| Crystal | Space group | Functional | Remark | Lattice thermal conductivity anisotropy κ_max/κ_min at 300 K (r2SCAN+U) | Smallest principal value of the r2SCAN+U lattice thermal conductivity tensor at 300 K [W/m·K] | r2SCAN+U BTE lattice thermal conductivity κ_lat at 300 K, averaged over x, y and z [W/m·K] |
|---|---|---|---|---|---|---|
| Gd2TiO5 | Pnma | Boltzmann equation in r2SCAN+U | without scattering by spins | 1.8 | 5.27 | 6.78 |
| Cu3MgV4O14 | P1 | Boltzmann equation in r2SCAN+U | without scattering by spins | 1.83 | 1.02 | 1.55 |
| La5Mo2O12 | C2 | Boltzmann equation in r2SCAN+U | without scattering by spins | 1.3 | 3.76 | 4.22 |
| perovskite HoVO3 | - | Boltzmann equation in r2SCAN+U | without scattering by spins | 1.16 | 6.19 | 6.58 |
| triclinic NiV2O6 | - | Boltzmann equation in r2SCAN+U | without scattering by spins | 1.47 | 4.65 | 5.79 |
| ilmenite-type MnSnO3 | - | Boltzmann equation in r2SCAN+U | without scattering by spins | 1.34 | 6.98 | 8.56 |
| ilmenite-type NiTiO3 | - | Boltzmann equation in r2SCAN+U | without scattering by spins | 1.05 | 12.01 | 12.20 |
| pyrophanite (MnTiO3) | R-3 | Boltzmann equation in r2SCAN+U | without scattering by spins | 1.17 | 7.48 | 8.34 |
| Mn3Nb6O11 | P-3m1 | Boltzmann equation in r2SCAN+U | without scattering by spins | 1.19 | 11.02 | 12.40 |
| Y3MoO6 | R-3 | Boltzmann equation in r2SCAN+U | without scattering by spins | 1.18 | 13.85 | 15.53 |
| ScCrSbO6 | Cc | Boltzmann equation in r2SCAN+U | without scattering by spins | 1.33 | 5.50 | 6.54 |
| Mn5O8 | C2/m | Boltzmann equation in r2SCAN+U | without scattering by spins | 1.72 | 9.59 | 13.73 |
| MnZrO3 | R3c | Boltzmann equation in r2SCAN+U | without scattering by spins | 1.1 | 6.93 | 7.17 |
| CuNiV4O12 | C2 | Boltzmann equation in r2SCAN+U | without scattering by spins | 1.64 | 1.71 | 2.20 |
| BaCuO2 | Cmcm | Boltzmann equation in r2SCAN+U | without scattering by spins | 1.92 | 4.12 | 5.62 |
| Ni2Mn3O8 | C2/m | Boltzmann equation in r2SCAN+U | without scattering by spins | 1.98 | 17.15 | 27.80 |
| MnFeGaO4 | Imma | Boltzmann equation in r2SCAN+U | without scattering by spins | 1.05 | 15.41 | 15.64 |
| Al2V2O7 | C2/c | Boltzmann equation in r2SCAN+U | without scattering by spins | 1.15 | 4.37 | 4.79 |
| Mg2Co3O8 | P-1 | Boltzmann equation in r2SCAN+U | without scattering by spins | 1.74 | 12.78 | 19.03 |
| CuMg4O2(AsO4)2 | P-1 | Boltzmann equation in r2SCAN+U | without scattering by spins | 1.95 | 4.44 | 6.91 |
| BaFe(PO4)2 | C2/m | Boltzmann equation in r2SCAN+U | without scattering by electrons or spins; metallic, and in good metals electrons carry most of the heat; the lattice part leaves out scattering by electrons, so may be too high | 1.75 | 1.31 | 1.74 |